Computed values

## Fe7Zn in I4/mmm
r2SCAN results
hyperbolic bandwidth: 0.00 eV
mean imaginary dielectric constant ε₂ due to interband transitions at wavelengths of 800 to 2500 nm: 42

## Au2SnBi in R-3m
r2SCAN results
hyperbolic bandwidth: 0.00 eV
mean imaginary dielectric constant ε₂ due to interband transitions at wavelengths of 800 to 2500 nm: 44

## SrCa2MgAu4 in R-3m
r2SCAN results
hyperbolic bandwidth: 0.00 eV
mean imaginary dielectric constant ε₂ due to interband transitions at wavelengths of 800 to 2500 nm: 40

## Ba2RhIr3Sn4 in P-4m2
r2SCAN results
hyperbolic bandwidth: 0.00 eV
mean imaginary dielectric constant ε₂ due to interband transitions at wavelengths of 800 to 2500 nm: 39

## ZrTaSn in I4/mmm
r2SCAN results
hyperbolic bandwidth: 0.00 eV
mean imaginary dielectric constant ε₂ due to interband transitions at wavelengths of 800 to 2500 nm: 32

## ZrTaGa in P4/nmm
r2SCAN results
hyperbolic bandwidth: 0.00 eV
mean imaginary dielectric constant ε₂ due to interband transitions at wavelengths of 800 to 2500 nm: 28

## Sr2MgAu4Zn3 in P-4m2
r2SCAN results
hyperbolic bandwidth: 0.00 eV
mean imaginary dielectric constant ε₂ due to interband transitions at wavelengths of 800 to 2500 nm: 45

## In4Sn2Bi in R-3m
r2SCAN results
hyperbolic bandwidth: 0.00 eV
mean imaginary dielectric constant ε₂ due to interband transitions at wavelengths of 800 to 2500 nm: 86

## Er2NiSn6 in Cmmm
r2SCAN results
hyperbolic bandwidth: 0.00 eV
mean imaginary dielectric constant ε₂ due to interband transitions at wavelengths of 800 to 2500 nm: 39

## Pt3Ge2 in Cmcm
r2SCAN results
hyperbolic bandwidth: 0.00 eV
mean imaginary dielectric constant ε₂ due to interband transitions at wavelengths of 800 to 2500 nm: 26

## SrLa2Ni2 in P4/mbm
r2SCAN results
hyperbolic bandwidth: 0.00 eV
mean imaginary dielectric constant ε₂ due to interband transitions at wavelengths of 800 to 2500 nm: 37

## Hf2Fe3Pt in P63/mmc
r2SCAN results
hyperbolic bandwidth: 0.00 eV
mean imaginary dielectric constant ε₂ due to interband transitions at wavelengths of 800 to 2500 nm: 53